First-principles data

formula	space group	system	theory	remark	result
In7Sn2	#162	Sb substituting for Sn (Sb_Sn), 1 out of 6	DFT (PBEsol)	-	density of states N(E) averaged over approximately E_F ± 0.4 eV 0.482 states/eV per atom
cubic perovskite BaNbO3	Pm-3m	Mo substituting for Nb, 1 in 8	mBEEF	-	density of states N(E) averaged over approximately E_F ± 0.4 eV 0.209 states/eV per atom; maximum spin magnetic moment on a single atom 1.926 μB
Ga8Mg2Pd	#123	neutral Ga vacancy defect (Vac_Ga) (site 3 of 3), 33-atom supercell	hybrid DFT (HSE06)	-	density of states N(E) averaged over approximately E_F ± 0.4 eV 0.307 states/eV per atom
CGa4N3Zr8	#164	neutral Ga vacancy defect (Vac_Ga) (site 2 of 2), 48-atom supercell	DFT (r2SCAN)	-	density of states N(E) averaged over approximately E_F ± 0.4 eV 0.374 states/eV per atom
BaSr2Ca3	P4/mmm	-	DFT (PBEsol)	-	density of states N(E) averaged over approximately E_F ± 0.4 eV 1.442 states/eV per atom
C2HfTa3	#164	-	DFT (r2SCAN)	-	density of states N(E) averaged over approximately E_F ± 0.4 eV 0.478 states/eV per atom
Ag5IrNi	#8	-	r²SCAN+rVV10	-	density of states N(E) averaged over approximately E_F ± 0.4 eV 0.753 states/eV per atom
BSe4Y5	#87	neutral Se-on-B antisite (Se_B), 40-atom supercell	optB88-vdW	-	density of states N(E) averaged over approximately E_F ± 0.4 eV 0.382 states/eV per atom
Hf29Si18Sr	#8	-	DFT (LDA)	-	density of states N(E) averaged over approximately E_F ± 0.4 eV 0.512 states/eV per atom
LaSc2Zn	#123	-	DFT (r2SCAN)	-	density of states N(E) averaged over approximately E_F ± 0.4 eV 1.138 states/eV per atom
CuGe2Ta	#129	-	DFT (LDA)	-	density of states N(E) averaged over approximately E_F ± 0.4 eV 0.274 states/eV per atom
AlMgZr6	#123	In substituting for Mg (In_Mg), 1 out of 4	DFT (PBEsol)	-	density of states N(E) averaged over approximately E_F ± 0.4 eV 0.895 states/eV per atom
HfNb2V3N6	P3m1	-	DFT (r2SCAN)	-	density of states N(E) averaged over approximately E_F ± 0.4 eV 0.350 states/eV per atom
LaBCO	#99	-	HSEsol	-	density of states N(E) averaged over approximately E_F ± 0.4 eV 0.245 states/eV per atom
Ca2Nb3O8	#12	-	hybrid DFT (HSE06)	doubtful: a missing or small moment may come from starting with too little spin, or none	density of states N(E) averaged over approximately E_F ± 0.4 eV 0.169 states/eV per atom
AuCu3Ga4Sc4	#6	-	DFT (r2SCAN)	-	density of states N(E) averaged over approximately E_F ± 0.4 eV 0.488 states/eV per atom; excess enthalpy over a mechanical mixture of Pnma ScCuGa and Pnma ScAuGa 5.366 meV atom⁻¹
delafossite PdCoO2	R-3m	Au substituting for Co, 1 in 7	r²SCAN+rVV10	-	density of states N(E) averaged over approximately E_F ± 0.4 eV 0.377 states/eV per atom
MoS8TiW2	#156	neutral interstitial H (H_i), 48-atom supercell	rVV10	-	density of states N(E) averaged over approximately E_F ± 0.4 eV 0.158 states/eV per atom
Ca2Cu4AlGe3	P-4m2	neutral Cu vacancy (site 3 of 3), 30-atom cell	r²SCAN+SOC	-	density of states N(E) averaged over approximately E_F ± 0.4 eV 0.391 states/eV per atom
LaTe4Y3	#65	-	MVS	-	density of states N(E) averaged over approximately E_F ± 0.4 eV 0.591 states/eV per atom
Co3Mo4	#65	neutral Co-on-Mo antisite (Co_Mo) (14-fold site), 28-atom supercell	DFT (PBEsol)	-	density of states N(E) averaged over approximately E_F ± 0.4 eV 1.171 states/eV per atom; spin polarisation of the electronic states near the Fermi level -0.44 %; net spin magnetization integrated over the cell 0.490 μB; maximum spin magnetic moment on a single atom 0.227 μB
A15 Cr3Ge	-	Pb substituting for Cr (Pb_Cr), 1 out of 24	DFT (PBEsol)	-	density of states N(E) averaged over approximately E_F ± 0.4 eV 0.850 states/eV per atom
AlBaSrZn	#160	neutral Sr vacancy defect (Vac_Sr), 28-atom supercell	hybrid DFT (HSE06)	-	density of states N(E) averaged over approximately E_F ± 0.4 eV 0.805 states/eV per atom
Mg3RuZn8	P3m1	-	DFT (PBEsol)	-	density of states N(E) averaged over approximately E_F ± 0.4 eV 0.249 states/eV per atom